Computed values

With PET-OMat-S (machine-learned potential), we obtain for rhombohedral Sn2Pb3Se2Te3 in R-3m, #166 a bulk modulus of 42 GPa.
Calculations on trigonal ScZrTaO6 in P-31c, #163 with DFT-PBEsol yield a volume of 12 Å³/atom.
With WC, we obtain for SrMgTi2N4 in P4mm (remark: doubtful: it includes the strain energy of another functional's geometry) an energy of formation of -1.5 eV/atom.
Calculations on RbMgAuTe2 in I-4m2 (on the lattice of RbMgAgTe2) with DFT-HSE06 yield a calculated smallest direct gap of 1.649 eV.